{"formula": "C2HfNb", "sg": "P6_3/mmc, hexagonal", "xc": "r2SCAN meta-GGA", "shear modulus [GPa]": 130, "Young's modulus [GPa]": 336}
{"formula": "NiHg3", "sg": "Cmme", "xc": "r2SCAN meta-GGA", "volume [Å³/atom]": 21.3}
{"formula": "AsBiMo3Na3Sb", "sg": "P2_1/m, monoclinic", "xc": "a learned potential, on a structure that the potential relaxed and DFT didn't", "volume by a learned potential, on a structure that it relaxed and DFT didn't [Å³ per atom]": 22.59, "formation energy by a learned potential, on a structure that it relaxed and DFT didn't [eV per atom]": -0.223, "energy above rivals by a learned potential, on a structure that it relaxed and DFT didn't [meV per atom]": 105}
{"formula": "Zr4N5H", "sg": "Cm", "case": "(201) surface", "xc": "DFT (PBEsol)", "surface energy [J/m2]": 1.26}
{"formula": "GaGeNaO4", "sg": "Pna2_1, orthorhombic", "xc": "HSE06 hybrid DFT", "calculated least direct gap [eV]": 5.26, "calculated band gap with spin-orbit coupling [eV]": 5.20}
{"formula": "ordered In0.5Al0.5S", "sg": "I4/mcm, tetragonal", "xc": "r2SCAN+rVV10", "formation energy [eV/atom]": -0.93}
{"formula": "LaO8VZr2", "sg": "I-42m, tetragonal", "case": "(112) surface", "xc": "r2SCAN meta-GGA", "surface energy [J/m2]": 1.12}
{"formula": "ordered Cd0.5Zn0.5GeAs2", "sg": "I-4, tetragonal", "xc": "r2SCAN meta-GGA", "shear modulus [GPa]": 37, "Young's modulus [GPa]": 93}
{"formula": "Fe3NiZr2", "sg": "R-3m, rhombohedral", "case": "(10-17) surface", "xc": "r2SCAN meta-GGA", "surface energy [J/m2]": 2.39}
{"formula": "CCaO4Pa2", "sg": "R-3m, rhombohedral", "case": "(10-11) surface", "xc": "r2SCAN meta-GGA", "remark": "may be polar", "surface energy [J/m2]": 1.66}
{"formula": "AlAsS4Zn4", "sg": "I-4, tetragonal", "xc": "r2SCAN meta-GGA", "magnetic moment [μB/atom]": 0.00}
{"formula": "Sr6Te2O13", "sg": "P1", "xc": "r2SCAN meta-GGA", "formation energy [eV/atom]": -2.36}
{"formula": "Mg2B3C3", "sg": "P63/mcm", "case": "face: (0 0 1)", "xc": "r2SCAN meta-GGA", "mean surface energy of the equilibrium shape [J/m²]": 1.39, "share of the equilibrium shape on its main form of face [%]": 46, "flatness of the equilibrium shape": 2.2, "elongation of the equilibrium shape": 1, "sphericity of the equilibrium shape": 0.84, "formation energy of a 5 nm particle [eV per atom]": -0.032}
{"formula": "BiO6Pm3", "sg": "Ia-3, cubic", "xc": "HSE06 hybrid DFT", "remark": "4f levels left out", "calculated band gap [eV]": 3.52}
{"formula": "Rb4LiSn2VO7", "sg": "R3m", "xc": "HSE06 hybrid DFT", "calculated least direct gap [eV]": 3.39, "calculated band gap with spin-orbit coupling [eV]": 3.14}
{"formula": "Al4CRbScSe5Te", "sg": "Cm, monoclinic", "case": "(20-1) surface", "xc": "r2SCAN meta-GGA", "surface energy [J/m2]": 0.61}
{"formula": "AlCrSe4Zn", "sg": "Imma, orthorhombic", "xc": "r2SCAN meta-GGA", "density [g/cm³]": 5.19, "energy above competing phases [meV/atom]": 16, "cohesive energy [eV/atom]": 3.58}
{"formula": "CaHfN2", "sg": "R-3m, rhombohedral", "xc": "HSE06 hybrid DFT", "calculated least direct gap [eV]": 2.34, "calculated band gap with spin-orbit coupling [eV]": 1.41, "density [g/cm³]": 7.88, "energy above competing phases [meV/atom]": -178}
{"formula": "N4Th2Ti", "sg": "Cmce, orthorhombic", "xc": "r2SCAN meta-GGA", "shear modulus [GPa]": 113, "Young's modulus [GPa]": 286}
{"formula": "wurtzite magnesium telluride", "sg": "P6_3mc, hexagonal", "xc": "HSE06 hybrid DFT", "calculated band gap [eV]": 3.38, "expt.": "band gap = 3.49 eV (β, wurtzite, direct)"}
{"formula": "La6WO12", "sg": "R-3", "case": "(0001) surface", "xc": "r2SCAN meta-GGA", "surface energy [J/m2]": 0.70}
{"formula": "F12MgTa2", "sg": "I4_1/amd, tetragonal", "xc": "r2SCAN meta-GGA", "density [g/cm³]": 4.10, "energy above competing phases [meV/atom]": 32, "cohesive energy [eV/atom]": 5.43}
{"formula": "NbVO5", "sg": "P4/n", "xc": "r2SCAN meta-GGA", "formation energy [eV/atom]": -2.71}
{"formula": "Ac3CdNaO6", "sg": "R-3c, rhombohedral", "xc": "r2SCAN meta-GGA", "energy of the cheapest swap of two unlike atoms [eV]": -0.09}